hydroxylated m-ZrO$_2$(-111) at a bridging OH coverage of 4.5 nm⁻², surface Zr atom (bonded to 6 O, and to Cl of the adsorbate; 1.2 Å below the adsorbate-free surface's top heavy atom) beside intact adsorbed TaCl5, adsorbed at an areal density of 0.75/nm²
functional: HSE06 ΔSCF on r²SCAN+rVV10 geometries
remark: its lab check passed, but had no case like this; a bond of the surface opens; less sure for a transition metal in a compound
ΔE$_B$(Zr 3d5/2) relative to the substrate line: 0.55 eV